First-principles data

Within r²SCAN ΔSCF on r²SCAN+rVV10 geometries, a surface Ru atom (bonded to H and 9 Ru, and to B of the adsorbate; 1.2 Å below the adsorbate-free surface's top heavy atom) beside intact adsorbed B2H6 on Ru(0001) with a quarter monolayer of atomic oxygen adsorbed at hcp hollows in a (2×2) arrangement (adsorbate coverage of 0.99 per nm²) (remark: its lab check passed, but had no case like this; at best metastable, as a reacted form is lower) is found to have a Ru 3d5/2 binding energy (referenced to the Fermi level, calibrated to one measured line) of 279.62 eV, a Ru 3d5/2 chemical shift referenced to the substrate's own Ru 3d5/2 line of -0.37 eV, an initial-state term of ΔE_B(Ru 3d5/2) relative to the substrate line of -0.39 eV and a final-state relaxation term in BE(Ru 3d5/2) − BE(substrate Ru 3d5/2) of 0.02 eV.